crystal, space group, system, method, remark, result, observed
triclinic Ti₂SnGeO₈, "P1̄, #2", -, rigid-ion Morse (force field), -, "polycrystalline shear modulus in the Voigt-Reuss-Hill approximation 134.5 GPa; E_Hill 339.2 GPa; max. Γ phonon freq. (computed cell) 900.2 cm-1; Hill-averaged Poisson ratio 0.261; speed of sound (longitudinal, polycrystalline) 8.738 km s⁻¹; speed of sound (shear waves, polycrystal) 4.968 km s⁻¹", -
Sc3GaB5Al3N12, P31m, -, r2SCAN, doubtful: the cell and its end members may not have kept one structure, mixing enthalpy with respect to P3m1 ScGa₂AlN₄ and P3m1 ScB₂AlN₄ -4.270 meV/atom, -
orthorhombic NbTiO₄ (010), "Cmmm, #65", 13.6 Å film, PBE, -, work function φ 4.4 eV, -
rhombohedral Ca₂Si₃C, "R32, #155", "neutral Ca vacancy (V_Ca) (next to 4 C, 6 Ca and 10 Si), 24-atom cell", r2SCAN, -, density of electronic states g(E) within roughly 0.4 eV on either side of the Fermi level 0.265 states/eV per atom, -
cubic Yb₄S₃O, "Pm3̄m, #221", -, PBE, -, max. Γ phonon freq. (computed cell) 290.2 cm-1; hole effective mass (harmonic mean over directions) 0.632 mₑ, -
rhombohedral Cd₃Hg₂S₃Se₂, "R3m, #160", "neutral Hg-on-Se antisite (Hg_Se) (next to 4 Hg), 40-atom cell, from the pure elements", r2SCAN, -, E_form 2.0 eV, -
orthorhombic TiO₂ (010), "Pnma, #62", 3.7 Å film, revPBE, -, electron affinity χ 4.2 eV, TiO2 (phase not stated): electron affinity 4 eV
orthorhombic Mo₂SSe₃, "Pmn2₁, #31", "atomically thin sheet, 1 layer", rev-vdW-DF2, doubtful, electron affinity χ 4.3 eV, -